{"compound": "orthorhombic Tl5Nb2S4Cl9", "space_group": "Immm, No. 71", "method": "r²SCAN+SOC", "valence-band spin splitting [meV]": 0.00, "spin-splitting coefficient αVB [eV Å]": 0.00, "conduction-band spin splitting Δc [meV]": 0.00, "coefficient α of the linear-in-k spin splitting in the conduction band [eV Å]": 0.00}
{"compound": "rhombohedral CdGa4As4S", "space_group": "R3m, No. 160", "method": "GW (G0W0@r²SCAN)", "computed bandgap energy [eV]": 1.3}
{"compound": "tetragonal MgRh4Zn2Ge", "space_group": "P4/mmm, No. 123", "method": "r2SCAN meta-GGA", "remark": "metallic, and in good metals electrons carry most of the heat", "Wiedemann–Franz estimate of κe at T = 300 K [W/(m K)]": 170, "B/G ratio": 2.03, "vl [km/s]": 5.58, "transverse elastic wave velocity vt [km/s]": 3.04, "Debye-averaged speed of sound [km/s]": 3.39, "Debye temperature θD [K]": 423, "theoretical minimum κL [W/(m K)]": 1.1}
{"compound": "monoclinic Li2Ga2Te3Se", "space_group": "C2, No. 5", "method": "r²SCAN+rVV10", "me* (DOS) [mₑ]": 0.92, "effective DOS Nc (T = 300 K) [per cm³]": 2.2e+19, "energy separation to the next conduction band [eV]": 0.06, "effective mass (holes) [mₑ]": 0.55, "valence-band density-of-states effective mass [mₑ]": 0.81, "valence band effective density of states Nv at 300 K [per cm³]": 1.8e+19}
{"compound": "tetragonal CrPd5Au2", "space_group": "I4/mmm, No. 139", "method": "r2SCAN meta-GGA", "real relative permittivity (n² − k²) at 633 nm": -9.2, "imaginary part of the relative permittivity at 633 nm": 15}
{"compound": "K2MnCl2F2", "space_group": "I4/mmm", "method": "r²SCAN+U", "modulus of rigidity [GPa]": 17.9, "elastic modulus [GPa]": 45.6, "Poisson coefficient": 0.27, "mass per unit volume [g/cc]": 2.79, "bulk modulus of elasticity [GPa]": 32.0, "A^U": 1.3}
{"compound": "monoclinic TiNb2C3", "space_group": "C2/m, No. 12", "method": "r2SCAN meta-GGA", "average Ti Bader charge [e]": 1.78, "average Nb Bader charge [e]": 1.86, "average C Bader charge [e]": -1.84}
{"compound": "triclinic IrSi3P3", "space_group": "P1, No. 1", "method": "r2SCAN meta-GGA", "B/G ratio": 1.41, "vl [km/s]": 7.35, "transverse elastic wave velocity vt [km/s]": 4.44, "Debye-averaged speed of sound [km/s]": 4.91, "Debye temperature θD [K]": 572, "theoretical minimum κL [W/(m K)]": 1.4}
{"compound": "spinel MgIn2O4", "space_group": "Fd-3m, No. 227", "method": "r2SCAN meta-GGA", "In 5s electron count per atom (filled states)": 0.5, "DOS-weighted average of E − E_VBM over occupied In 5s states [eV]": -4.31, "In 5p electron count per atom (filled states)": 0.7, "DOS-weighted average of E − E_VBM over occupied In 5p states [eV]": -2.68, "O 2p electron count per atom (filled states)": 5.1, "DOS-weighted average of E − E_VBM over occupied O 2p states [eV]": -1.79}
{"compound": "triclinic C22H28N2NiO10", "space_group": "P-1, No. 2", "method": "r²SCAN+rVV10", "valence band effective density of states Nv at 300 K [per cm³]": 4.6e+20, "energy offset ΔE to the next same-spin valence band [eV]": 0.15, "absolute VBM↑–VBM↓ separation [eV]": 0.21}
{"compound": "monoclinic C2H14N2O16P4Sc2", "space_group": "P2/c, No. 13", "method": "r²SCAN+rVV10", "principal component of the electric field gradient at the nitrogen site [×10²¹ V/m²]": 2.20, "electric field gradient asymmetry η at the nitrogen nucleus": 0.38, "abs(CQ) for N [MHz]": 1.09, "highest NQR transition frequency for N [MHz]": 0.918, "principal component of the electric field gradient at the carbon site [×10²¹ V/m²]": 3.89, "electric field gradient asymmetry η at the carbon nucleus": 0.40}
{"compound": "monoclinic K2Li2PuS4", "space_group": "C2/m, No. 12", "method": "r2SCAN meta-GGA", "ΔHf [eV per atom]": -1.7}
{"compound": "tetragonal BaZn2Ga6", "space_group": "P4/mmm, No. 123", "method": "r2SCAN meta-GGA", "ρλ along the worst axis [×10⁻¹⁶ Ω m²]": 40.1}
{"compound": "KRhIO6", "space_group": "P312", "method": "r²SCAN shifted to the HSE06 gap", "ordinary refractive index at 589 nm": 2.75, "real part of the refractive index for E ∥ c at 589 nm": 1.92}
{"compound": "La2Br5", "space_group": "P21/m", "method": "r²SCAN+rVV10", "energy offset ΔE to the next same-spin valence band [eV]": 0.00}
{"compound": "monoclinic AuIn5", "space_group": "C2/m, No. 12", "method": "r2SCAN meta-GGA", "cell volume per atom [Å^3/atom]": 25}
{"compound": "orthorhombic Mg6Pd5In", "space_group": "Immm, No. 71", "method": "r2SCAN meta-GGA", "absorption cross section per unit volume of a small sphere in water from 400 to 700 nm [μm²/μm³]": 28, "absorption cross section per unit volume of a small sphere in water from 700 to 1350 nm [μm²/μm³]": 1.8}
{"compound": "tetragonal PtAg5Au4", "space_group": "P4/mmm, No. 123", "method": "r2SCAN meta-GGA", "average Pt Bader charge [e]": -0.31, "average Ag Bader charge [e]": 0.23, "average Au Bader charge [e]": -0.21}
{"compound": "tetragonal LaAsTe", "space_group": "P4/nmm, No. 129", "method": "r²SCAN+rVV10", "computed Eg (with SOC) [eV]": 0.00}
{"compound": "Ag2CuNiO4", "space_group": "P2/m", "method": "HSE06 hybrid DFT", "computed energy gap for one spin direction [eV]": 2.86}
{"compound": "SrAu4Al8Si", "space_group": "P4mm", "method": "r2SCAN meta-GGA", "average Sr Bader charge [e]": 1.38, "average Au Bader charge [e]": -3.46, "average Al Bader charge [e]": 1.80, "average Si Bader charge [e]": -1.94}
{"compound": "monoclinic NiPt3B2", "space_group": "Pm, No. 6", "method": "r2SCAN meta-GGA", "total DOS at the Fermi energy calculated with SOC [per eV per atom]": 0.28, "cohesive energy with SOC [eV per atom]": 5.62}
{"compound": "YPd7Zn5", "space_group": "Imm2", "method": "r2SCAN meta-GGA", "principal component of the electric field gradient at the yttrium site [×10²¹ V/m²]": 1.66, "electric field gradient asymmetry η at the yttrium nucleus": 0.47}
{"compound": "trigonal Hf6N", "space_group": "P-31m, No. 162", "method": "r2SCAN meta-GGA", "Fermi-level DOS projected onto Hf 5d orbitals (per eV per Hf atom)": 0.69, "Fermi-level DOS projected onto N 2p orbitals (per eV per N atom)": 0.066}
{"compound": "orthorhombic Y6CuZn5", "space_group": "Immm, No. 71", "method": "r2SCAN meta-GGA", "average Bader volume per Y atom [Å3]": 17.4, "average Bader volume per Cu atom [Å3]": 26.8, "average Bader volume per Zn atom [Å3]": 27.4}
{"compound": "monoclinic AgIn2Po3At", "space_group": "Cm, No. 8", "method": "r²SCAN+rVV10", "cell volume per atom [Å^3/atom]": 39}
{"compound": "monoclinic Pb2CoPuO6", "space_group": "C2/m, No. 12", "method": "r²SCAN+U", "me* (DOS) [mₑ]": 6.0, "effective DOS Nc (T = 300 K) [per cm³]": 3.7e+20, "separation between the lowest conduction band and the next one of the same spin [eV]": 0.01, "spin splitting between the conduction band edges [eV]": 0.87, "effective mass (holes) [mₑ]": 4.0, "valence-band density-of-states effective mass [mₑ]": 2.5}
{"compound": "monoclinic Rb2CeAg2S4", "space_group": "C2/m, No. 12", "method": "r²SCAN+rVV10 shifted to the HSE06 gap", "computed offset of the absorption onset above the band gap [eV]": 0.29, "threshold energy for direct absorption of 10 per micrometer [eV]": 2.27, "α_dir(589 nm) [per μm]": 4.7, "ideal solar cell efficiency for a 0.5 μm thick absorber with direct absorption only [%]": 19.6}
{"compound": "orthorhombic VFe4Ni3", "space_group": "Immm, No. 71", "method": "r2SCAN meta-GGA", "modulus of rigidity [GPa]": 71.2, "elastic modulus [GPa]": 189, "Poisson coefficient": 0.33, "mass per unit volume [g/cc]": 8.09, "bulk modulus of elasticity [GPa]": 183, "A^U": 3.7}
{"compound": "tetragonal VPt2Ag", "space_group": "P4/mmm, No. 123", "method": "r2SCAN meta-GGA", "bulk modulus B0 [GPa]": 179}
{"compound": "orthorhombic La3NiGa8Al2", "space_group": "Pmmm, No. 47", "method": "r2SCAN meta-GGA", "average interband contribution to Im(ε) in the 800–2500 nm range": 30}
{"compound": "monoclinic Pb2MgSnCl8", "space_group": "P2/m, No. 10", "method": "r²SCAN+rVV10 shifted to the HSE06 gap", "refractive index n (λ → ∞)": 2.01, "ion-clamped dielectric constant": 4.05, "n at 589 nm": 2.09, "optical anisotropy Δn in the long-wavelength limit": 0.049, "birefringence value (Δn) at λ = 589 nm": 0.048, "Abbe number (νd)": 18}